DFT results

compound & space group & system & functional & remark & result \\
\hline
HfZrO4 & Pc & Mn migration by the interstitial mechanism, an ordered alloy, path: the lowest for long-range travel along one line, charge 0 & HSE06 & a change of spin could lower the barrier; a rival form or path lies close; not checked against measurements & volume of migration, defined as +∂E$_{m}$/∂p 5.4 Å³ \\
surface step CH$_{3}$N(CH$_{2}$)CH$_{2}$CH(CH$_{3}$)O* + O* → CH$_{3}$N(CH)CH$_{2}$CH(CH$_{3}$)O* + OH* on the (111) face of nickel & - & - & rev-vdW-DF2 & this method missed its lab check & activation energy relative to the separately adsorbed reactants 1.26 eV \\
gas-phase dissociation SiH3(SiMe3)⁺ → SiH3 + SiMe3⁺ & - & - & ωB97M-V//ωB97X-D3(BJ) & not checked against measurements & reaction energy for dissociation at 0 K 0.88 eV \\
silicon-rich hydrogenated amorphous silicon nitride (SiN:H) with 13% H (modelled as Si52N56H16) & - & reaction Si-N + HF → Si-F + H-N of one molecule with one Si-N bond, at one 1.79 Å bond picked for a low product, with the attacked Si bonded to 3 N and 1 Si, and the leaving N to 3 Si at angles of 111° and 128° to the bond & r²SCAN+rVV10 & the glass is a bond-switching model; the highest of 2 saddles & zero-point energy (ZPE) contribution to the transition state energy, referenced to the isolated molecule and the empty glass 0.06 eV \\
SnS-structured monolayer SnTe & - & with -1% biaxial strain applied, after relaxing an initially polar structure & r2SCAN & not checked against measurements & a$_{armchair}$ 4.643 Å; lattice period along the zigzag axis 4.460 Å; vertical centre-to-centre distance between the highest and lowest atoms 3.04 Å; off-center displacement of the metal ions along the armchair axis 0.242 Å; in-plane polarization P_2D 247 pC/m; effective charge per metal atom averaged over the polar displacement 6.6 e \\
bulk GaAs (F-43m) in which Be substitutes for 6.25% of the Ga (N_Be = 1.4×10²¹ cm⁻³) & - & periodically repeated neutral dopants, lattice constants fixed at the undoped r2SCAN values & r2SCAN & not checked against measurements & theoretical ΔE$_{g}$ from dopant-induced strain only 0.140 eV \\
Mo & Im$\bar{3}$m & freestanding 1.12 nm thick membrane with (110) surface orientation, made, 5 atomic planes, ordered array of 7.1 N adatoms per nm² on the upper surface & r2SCAN & - & Fermi-level DOS normalized per conductor atom 0.589 states/(eV atom) \\
SnF4(001) & - & ligand transfer F* + SiHCl(CH3)2 → Cl* + SiHF(CH3)2, which hands Cl to a top Sn atom (originally bonded to 6 F), 1.65 nm² cell & r²SCAN+rVV10 & - & Cl-Sn distance of the newly formed bond in the product 2.27 Å \\
amorphous Ta$_{2}$O$_{5}$ with 4.7 OH/nm² & - & reaction OH* + aniline → NHPh* + H2O, lateral cell area 1.27 nm², under 10 Pa of gas & transition-state theory on rev-vdW-DF2//r²SCAN+rVV10 & this method missed its lab check on sticking probabilities; one patch of a glass that a learned potential made; the slab has a lower form & E$_{a}$(from adsorbed state, 250 °C) in the Arrhenius rate law 1.22 eV; log10 of the rate constant from the adsorbed state in s⁻¹ at 250 °C 0.9; log10 of the rate constant of the reverse reaction in s⁻¹ at 250 °C 10.6; log10 of the probability of reaction per gas-surface collision at 250 °C -5.4 \\
ordered In$_{0.75}$Al$_{0.25}$As & P$\bar{4}$3m & Mo$_{i}$, alloy with an ordered atomic arrangement & r²SCAN+rVV10 & this charge state isn't settled & QTAIM charge of the Mo atom with the defect in the +1 charge state 0.46 e \\
cation–anion co-doped tetragonal ZrO$_{2}$ (P42/nmc) with Nb on 12.5% of cation sites and N on 6.25% of anion sites & - & fully relaxed, single Zr$_{28}$Nb$_{4}$O$_{60}$N$_{4}$ SQS & HSE06 & not checked against measurements; the tetragonal cell is distorted, and is tetragonal only on average & pseudocubic short-axis length 5.071 Å; b$_{pc}$ (a$_{pc}$ ≤ b$_{pc}$ ≤ c$_{pc}$) 5.078 Å; maximum pseudocubic lattice parameter 5.222 Å \\
reaction HF + Si$_{2}$H$_{6}$ → SiH$_{3}$F + SiH$_{4}$ in aqueous solution & - & 1 molar in pure water, molecules treated as undissociated, explicit solvent omitted & PBE0-D3(BJ)/SMD//B3LYP-D4 & checked against only a few measurements; the continuum hydrates HF too weakly & free-energy change ΔG from reactants to products at 25 °C -93.1 kJ/mol \\
AlH(CH3)Cl adsorbed on Al-terminated Al3Ti(110) & - & - & rev-vdW-DF2 & this method missed its lab check on binding energies; some starts fell apart, so it may be short-lived & ΔG$_{ads}$ (harmonic approximation, 200 °C, 10 Pa) -0.45 eV; ΔG$_{ads}$ (harmonic approximation, 300 °C, 10 Pa) -0.18 eV; ΔG$_{ads}$ (harmonic approximation, 400 °C, 10 Pa) 0.08 eV \\
H⁻ production by DEA to gas-phase TeHI with TeI as the neutral fragment & - & - & B2GP-PLYP-D3(BJ)//ωB97X-D3(BJ) & not checked against measurements & 0 K thermochemical threshold energy 1.91 eV \\
Ta$_{40}$W$_{35}$Si$_{25}$, amorphous phase & - & spin polarization not included & r2SCAN & not checked against measurements; a learned potential made the glass & density 14.70 g cm⁻³; density of states at the Fermi level 0.52 states/(eV atom) \\
the aqueous equilibrium [In(C2H3O2)(H2O)5]²⁺ ⇌ [In(C2H3O2)(OH)(H2O)4]⁺ + H⁺ & - & ligand, in any protonation state: acetate & LC-ωPBE-D3(BJ)/SMD//B3LYP-D4 with no outer waters and a literature proton hydration energy & the same calculation in ωB97M-V/SMD missed its lab check; the method's mean absolute error on like measurements is 4.1 log units & −log K$_{a}$ at 25 °C 2.9 \\
NiSi2 & Fm-3m & free-standing 1.66 nm diameter [100] nanowire, 90 atoms per repeat, as Ni30Si60 & r2SCAN & this method missed its lab check on elements' work functions & work function 4.74 eV \\
interstitial F in amorphous InGaZnO4 of low density (5.24 g/cm³) & - & at a site where it rests at charge -1 as a fluoride ion, with F bonded to Zn at 2.13 Å, Zn at 2.17 Å, In at 2.28 Å, Fermi level at the conduction band minimum, against ½F2 & DD-PBE0 & a learned potential made the glass; not checked against measurements; one site in one model & energy of formation for charge state -1 -3.70 eV \\
carbon-doped oxide (SiCOH) with one CH3 for every three Si (amorphous Si$_{30}$C$_{10}$O$_{55}$H$_{30}$ model) & - & one N2 molecule, closest guest–host pair N···H at 2.47 Å, in one cell's bottleneck centred 1.34 Å from the nearest atom of the glass without the guest & r²SCAN on r²SCAN+rVV10 geometries & not checked against measurements; the glass is a bond-switching model & activation energy for permeation, from the gas phase to the top of the easiest path through the glass 0.74 eV \\
amorphous TiO$_{2}$ with 4.1 OH/nm² & - & reaction O-H* + Hf(NMe2)4 → O-Hf(NMe2)3* + HNMe2 (Hf(NMe2)4 = tetrakis(dimethylamido)hafnium) at a full inhibitor layer of trimethoxy(propyl)silane (bound by Si(nPr)(OMe)3 + H* → SiC5H13O2* + CH4O; 2.0 per nm²), lateral cell area 1.46 nm², under 10 Pa of gas & transition-state theory on HSE06-D3(BJ)//r²SCAN+rVV10 & not checked against measurements; from a constrained structure, not a true saddle; one patch of a glass that a learned potential made; other bonds change too; the top may be a constrained point on the way into the layer; with estimated vibrations & E$_{a}$(from adsorbed state, 250 °C) in the Arrhenius rate law 0.78 eV; log10 of the rate constant from the adsorbed state in s⁻¹ at 250 °C 1.8; log10 of the rate constant of the reverse reaction in s⁻¹ at 250 °C 0.3; log10 of the probability of reaction per gas-surface collision at 250 °C -9.1 \\
c-Si & - & nearest-neighbor Zn$_{Si}$–As$_{Si}$ pair, charge +1, spin 1, about C3v symmetry, nucleus: Si with 3 Si at 2.33 to 2.35 Å and 1 Zn at 2.44 Å, 2.44 Å from the atom with the most spin, mean of 3 alike & HSE06 & the ground state is unsure; probably depends on the cell's size & net spin within the atom's Voronoi cell 0.210 electrons; s-orbital spin population in the atom's PAW sphere 0.008 electrons; p-orbital spin population in the atom's PAW sphere 0.088 electrons; atomic d spin population ρ$_{d}$ (PAW sphere) 0.003 electrons \\
zinc-blende SiGe & F-43m & interstitial F, an ordered alloy, in the lowest form on its migration path & HSE06 & not checked against measurements & minimum principal component of the elastic dipole tensor, charge state -1, Fermi level at the valence band maximum (positive for expansion) 1.4 eV; middle eigenvalue of the elastic dipole tensor, charge state -1, E$_{F}$ at the valence band maximum (positive for lattice expansion) 4.1 eV; P$_{max}$(q = -1, E$_{F}$ = E$_{VBM}$), largest eigenvalue of the elastic dipole tensor (positive = expansion) 4.1 eV \\
outdiffusion of atomic boron at the aluminum/nickel-terminated NiAl(110) surface & - & 1.4 B/nm², most stable site at 2.15–4.3 Å depth → most stable site at depth ≤ 2.15 Å & BEEF-vdW on rescaled rev-vdW-DF2 geometries & not checked against measurements; a whole plane shifted sideways, so it may depend on the slab's size & overall activation energy (no ZPE) 0.07 eV \\
RuAl & Pm$\bar{3}$m & - & r2SCAN & not checked against measurements & ballistic conductance per cross-sectional area of the bulk crystal for [011] transport at room temperature 1.36 ×10¹⁵ S/m² \\
non-crystalline In–Ga–Zn oxide with [In]:[Ga]:[Zn] = 2:1:1 & - & O atom (neighbours Zn at 1.95 Å (which has 4 O), In at 2.27 Å (4 O), In at 2.30 Å (6 O), In at 2.35 Å (6 O); 3.31 Å from the defect) at an O vacancy (charge +1; the missing O was bonded to 2 In and 1 Ga; nearest metals In at 2.0 Å, In at 2.1 Å, Ga at 2.8 Å, Zn at 3.7 Å and Ga at 3.8 Å) & HSE06 on r²SCAN geometries & a learned potential made the glass; this form is never the stable one in HSE06 & s-orbital spin population in the atom's PAW sphere 0.005 electrons; p-orbital spin population in the atom's PAW sphere 0.051 electrons \\
wurtzite GaN & P63mc & Sr on Ga's site, net spin 1 μB at charge 0 and 0 μB at charge -1 & HISS & this method missed its lab check & (0/-) thermodynamic transition level above the valence band edge 1.13 eV; (0/-) thermodynamic transition level below the conduction band edge 2.93 eV \\
reaction Mo(NH3)* → Mo* + NH3* on Mo/N-terminated β-Mo2N(001) & - & - & rev-vdW-DF2 & - & transition-state Mo–N bond length for the bond being broken 2.62 Å; magnitude of the imaginary frequency at the transition state in the rigid-slab approximation 167 cm-1; total net Bader charge of the adsorbed species in the TS geometry 0.01 e; zero-point energy correction to the forward activation energy -0.04 eV \\
2-atom Ru cluster on bare bixbyite In2O3(111) & - & lowest-energy configuration found, surface reaction allowed & r²SCAN+rVV10 & this method missed its lab check; it reacts with the surface, and a lower structure may well be missing & energy per atom to break the cluster up completely into isolated adatoms on the surface 0.37 eV; formation energy per atom relative to the bulk metal 2.65 eV; binding energy per atom relative to free atoms (positive = bound) 4.02 eV \\
H⁻ production by DEA to gas-phase SbHF$_{2}$ with SbF$_{2}$ as the neutral fragment & - & - & CCSD(T)//ωB97X-D3(BJ) & not checked against measurements & 0 K thermochemical threshold energy 2.00 eV \\
AlN(0001) with a mixed termination of 75% Al–NH$_{2}$ and 25% Al–NH$_{3}$, after Cl replaces 1.0 × 10¹⁴ NH$_{2}$ per cm² & - & 1.00 nm² supercell & RPBE//r²SCAN+rVV10 & the polar slab has an unscreened field & ΔE$_{vac}$ vs. the unmodified surface (referenced to the potential deep in the slab) 0.51 eV \\
non-crystalline In–Ga–Zn oxide with [In]:[Ga]:[Zn] = 4:2:3 & - & O atom (bonded to 2 In and 2 Zn at 2.03 to 2.15 Å), melt-quench model no. 6, without defects & LAK on r²SCAN geometries & such values missed their lab check; a learned potential made the glass & nuclear quadrupole coupling constant C_Q of ¹⁷O 2.78 MHz \\
uncovered (0001) face of ruthenium & - & N atom (in H3N2; bonded to H and N, and to 2 Ru of the surface) of the adsorbed product of the step N2H4 → NHNH2* + H* (N2H4 dissociates at a bond to H), adsorption density 0.99 nm⁻² & RPBE ΔSCF on r²SCAN+rVV10 geometries & not checked against measurements; the product may have lower forms & N 1s CLS (reference: N bonded to 2 H and N in N$_{2}$H$_{4}$ gas, adsorbate-free surface WF added) -1.79 eV \\